| Compound | Case | Theory | Remark | log10 of net reaction events per site per second at 150 °C, disregarding competing reactions | log10 of net reaction events per site per second at 250 °C, disregarding competing reactions | log10 of net reaction events per site per second at 350 °C, disregarding competing reactions |
|---|---|---|---|---|---|---|
| amorphous Si3N4 with 4.3 NH2 and 4.3 NH per nm² | reaction [C4H8O]* + Ru(tmm)(CO)3 → [C4H8O]Ru(tmm)(CO)2* + CO (Ru(tmm)(CO)3 = tricarbonyl(trimethylenemethane)ruthenium) at a full inhibitor layer of butanal (bound by butanal → C4H8O*; 0.9 per nm²), 1.16 nm² cell, gas at 10 Pa | transition-state theory on HSE06-D3(BJ)//r²SCAN+rVV10 | not checked against measurements; a spectator ligand has slipped on or left its metal; its edge-sharing tetrahedra may be unusually reactive; one patch of a glass that a learned potential made; the slab has a lower form; with estimated vibrations | -26.9 | -21.8 | -18.3 |